* Zr-Ga-Bi compound Zr6GaBi2 in P-62m: PBEsol electronic DOS in a window of about ±0.4 eV centered on the Fermi energy 0.498 states/eV per atom, Hill shear modulus 54.86 GPa, VRH-averaged elastic modulus E 141.5 GPa, elastic stiffness c11 191.0 GPa, elastic stiffness c12 85.63 GPa, elastic stiffness c13 79.31 GPa
* cubic BaFeO3 in Pm-3m, vanadium atom occupying an iron lattice site, 1 of 7 replaced: PBEsol substitution energy -4.4 eV
* 2H-MoSSe in P63mc, 2D form, 3-layer stack: rev-vdW-DF2 (remark: doubtful) conduction band minimum below the vacuum level 5.8 eV
* Nb3Ag2 in I4/mmm, (110) surface, 9.5 Å film: WC (remark: doubtful: it includes the strain energy of another functional's geometry) surface energy 2.0 J m-2